Q: What does rev-vdW-DF2 give for the band of the twist of CH2 bonded to C and O (mixed with the rock of CH3 bonded to C; 3 modes per cell) at the reacting site after the step O-H* + Hf(OEt)4 → O-Hf(OEt)3* + EtOH on OH-terminated α-cristobalite SiO₂(101) with 4.9 single Si-OH groups per nm² (lateral cell size 1.6 nm²) (remark: not checked against measurements; the product may have lower forms)?
A: The infrared intensity per cell for polarization perpendicular to the surface is 0.4 km/mol.

Q: What does DFT (PBEsol) give for the band of the rock of CH3 bonded to C (mixed with the O-C stretch of CH2 bonded to C and O; C-C stretch of CH3 bonded to C; the 2nd highest in wavenumber of 3 such; 3 modes per cell) at the reacting site after the step O-H* + Si(OEt)4 → O-Si(OEt)3* + EtOH on a-InGaZnO₄ surface at a coverage of 6.9 OH/nm² (lateral cell size 1.2 nm²) (remark: not checked against measurements; one small patch, and a learned potential made the glass; the product may have lower forms)?
A: The infrared intensity per cell for polarization perpendicular to the surface is 12 km/mol.

Q: What does DFT (PBEsol) give for the band of the antisymmetric deformation of CH3 bonded to C (mixed with the C-O stretch of O bonded to C and Ir; 9 modes per cell) at the reacting site after the step Si-H* + Ir(acac)3 → Si-Ir(acac)2* + Hacac on H/Si(100)-(2×1) at 1 ML coverage (one H on each dimerized Si) (lateral cell size 1.2 nm²) (remark: not checked against measurements; the product may have lower forms)?
A: The infrared intensity per cell for polarization perpendicular to the surface is 30 km/mol.

Q: What does rev-vdW-DF2 give for the band of the antisymmetric Ti-N stretch of N bonded to Hf and five Ti (one mode per cell) at the reacting site after the step HfCl4 → HfCl3* + Cl* on bare TiN(100) (lateral cell size 1.2 nm²) (remark: not checked against measurements; the product may have lower forms)?
A: The infrared intensity per cell for polarization perpendicular to the surface is 0.0 km/mol.

Task: estimate the rev-vdW-DF2 result for the band of the C-H stretch of CH3 bonded to N (the highest in wavenumber of 3 such; 2 modes per cell) at the reacting site after the step N-H* + Hf(NMe2)4 → N-Hf(NMe2)3* + HNMe2 on amorphous Si₃N₄ at surface coverages of 4.3 nm⁻² for NH₂ and 4.3 nm⁻² for NH (lateral cell size 1.2 nm²) (remark: not checked against measurements; one small patch, and a learned potential made the glass; the product may have lower forms).
Answer: infrared intensity per cell for polarization perpendicular to the surface 19 km/mol

Task: estimate the DFT (PBEsol) result for the band of the O-H stretch of OH bonded to two Al (one mode per cell) at the reacting site after the step O-SiMe3* + TiCl4 → O-TiCl3* + SiMe3Cl (earlier: SiMe3(NMe2) binds at O-H and loses NMe2 as HNMe2) on hydroxylated α-Al₂O₃(0001) with a bridging OH density of 15.3 nm⁻² (lateral cell size 1.4 nm²) (remark: not checked against measurements; the product may have lower forms).
Answer: infrared intensity per cell for polarization perpendicular to the surface 14 km/mol

Task: estimate the HSE06-D3(BJ) result for the band of the C-H stretch of CH3 bonded to N (the 5th highest in wavenumber of 6 such; one mode per cell) at the reacting site after the step Hf(NMe2)4 → Hf(NMe2)3* + NMe2* on bare AlN(10-10) (lateral cell size 0.9 nm²) (remark: not checked against measurements; this method's intensities are noisy here, and weak ones by twofold or more; the product may have lower forms).
Answer: infrared intensity per cell for polarization perpendicular to the surface 0.8 km/mol

Q: What does r2SCAN+rVV10 give for the band of the Mo-O stretch of O bonded to Ir and Mo (one mode per cell) at the reacting site after the step MoO2Cl* → MoO2* + Cl* (earlier: MoO2Cl2 dissociates at its bond to Cl) on bare iridium (111) substrate (lateral cell size 1.0 nm²) (remark: not checked against measurements; the product may have lower forms)?
A: The infrared intensity per cell for polarization perpendicular to the surface is 0.2 km/mol.

Task: estimate the rev-vdW-DF2 result for the band of the antisymmetric As-H stretch of AsH2 bonded to Si (one mode per cell) at the reacting site after the step AsH3(g) → AsH2* + H* (at the two atoms of one dimer (bare Si and bare Si)) on clean Si₀.₂₅Ge₀.₇₅(001)-(2×1) surface (lateral cell size 2.5 nm²) (remark: not checked against measurements; the product may have lower forms).
Answer: infrared intensity per cell for polarization perpendicular to the surface 3.5 km/mol

Task: estimate the rev-vdW-DF2 result for the band of the antisymmetric C-H stretch of CH2 bonded to C and three Ru (one mode per cell) at the reacting site after the step ZnEt2 → ZnEt* + Et* on bare ruthenium (0001) substrate (lateral cell size 1.0 nm²) (remark: not checked against measurements; the product may have lower forms).
Answer: infrared intensity per cell for polarization perpendicular to the surface 0.2 km/mol

Q: What does r2SCAN+rVV10 give for the band of the bend of OH bonded to three La (the 2nd highest in wavenumber of 3 such; one mode per cell) at the reacting site before the step O-HfCl3* + H2O → O-HfCl2(OH)* + HCl (earlier: HfCl4 binds at O-H and loses Cl as HCl) on hydroxylated hexagonal La2O3(0001), with 10.0 OH per nm² (1.2 nm² cell) (remark: not checked against measurements; one of several forms of this termination; less sure, as it couples to atoms that were held)?
A: The infrared intensity per cell for polarization perpendicular to the surface is 5.0 km/mol.

Q: What does DFT (PBEsol) give for the band of the Si-H stretch of SiH bonded to three Si (one mode per cell) at the reacting site after the step AsH3(g) → AsH2* + H* (at the two atoms of one dimer (bare Si and bare Si)) on clean Si₀.₇₅Ge₀.₂₅(001)-(2×1) surface (lateral cell size 2.4 nm²) (remark: not checked against measurements; the product may have lower forms; rough, from few k-points)?
A: The IR intensity per cell summed over both in-plane directions is 19 km/mol.

Q: What does r2SCAN+rVV10 give for the band of the skeletal bend at CH bonded to two C and O (mixed with the rock of CH3 bonded to C; one mode per cell) at the reacting site after the step AlMe2(OiPr) → AlMe(OiPr)* + Me* on bare molybdenum (110) substrate (lateral cell size 1.1 nm²) (remark: not checked against measurements; the product may have lower forms)?
A: The infrared intensity per cell for polarization perpendicular to the surface is 1.5 km/mol.

Task: estimate the DFT (PBEsol) result for the band of the symmetric Rh-F stretch of F bonded to three Rh (one mode per cell) at the reacting site before the step F* + BF2* → BF3 (earlier: BF3 dissociates at its bond to F) on bare rhodium (111) substrate (lateral cell size 1.0 nm²) (remark: not checked against measurements).
Answer: infrared intensity per cell for polarization perpendicular to the surface 3.8 km/mol

Task: estimate the rev-vdW-DF2 result for the band of the Mo-O stretch of OH bonded to Mo (one mode per cell) at the reacting site after the step O-MoO2Cl* + H2O → O-MoO2(OH)* + HCl (earlier: MoO2Cl2 binds at O-H and loses Cl as HCl) on hydroxylated monoclinic HfO₂(-111) with terminal and bridging OH densities of 2.3 and 2.3 nm⁻² respectively (lateral cell size 1.3 nm²) (remark: not checked against measurements; the product may have lower forms).
Answer: infrared intensity per cell for polarization perpendicular to the surface 83 km/mol

Q: What does DFT (PBEsol) give for the band of the rock of CH3 bonded to N (the highest in wavenumber of 3 such; one mode per cell) at the reacting site after the step SiMe3(NMe2) → SiMe3* + NMe2* on bare GaN(10-10) (lateral cell size 1.0 nm²) (remark: not checked against measurements; the product may have lower forms; rough, from few k-points)?
A: The IR intensity per cell summed over both in-plane directions is 32 km/mol.

Task: estimate the r2SCAN+rVV10 result for the band of the C-H stretch of CH3 bonded to N (the lower in wavenumber of 2 such; one mode per cell) at the reacting site after the step SiMe3(NMe2) → SiMe3* + NMe2* on bare Ge(100), with buckled dimers (p(2×2)) (1.3 nm² cell) (remark: not checked against measurements; the product may have lower forms).
Answer: infrared intensity per cell for polarization perpendicular to the surface 0.0 km/mol

Task: estimate the DFT (PBEsol) result for the band of the torsion of OH bonded to Ga (the 2nd highest in wavenumber of 3 such; one mode per cell) at the reacting site after the step O-H* + MoO2Cl2 → O-MoO2Cl* + HCl on GaAs(110) fully covered with Ga–OH and As–H groups (one adsorbate per top-layer Ga or As) (lateral cell size 1.4 nm²) (remark: not checked against measurements; the product may have lower forms).
Answer: infrared intensity per cell for polarization perpendicular to the surface 17 km/mol

Task: estimate the DFT (PBEsol) result for the band of the antisymmetric Mo-Cl stretch of Cl bonded to Al and Mo (mixed with the antisymmetric Al-Mo stretch of Mo bonded to four Al and four Cl; Al-Cl stretch of Cl bonded to Al and Mo; one mode per cell) at the reacting site after the step MoCl5 → MoCl4* + Cl* on bare Al(111) (1.1 nm² cell) (remark: not checked against measurements; the product may have lower forms).
Answer: infrared intensity per cell for polarization perpendicular to the surface 0.0 km/mol